r2SCAN on HSE06 geometries predicts that interstitial Ti in monoclinic HfO2 [P21/c] (charge +3, spin 1/2, about C1 symmetry, nucleus: Hf with 7 O at 1.99 to 2.34 Å and 1 Ti at 2.57 Å, 2.57 Å from the atom with the most spin) (remark: hardly checked against measurements for such a metal; the isotropic part lacks core polarization) has a ¹⁷⁷Hf isotropic hyperfine parameter a<sub>iso</sub> of 0.58 MHz and a dipolar ¹⁷⁷Hf hyperfine coupling constant T (A∥ = a<sub>iso</sub> + 2T) of 5.08 MHz.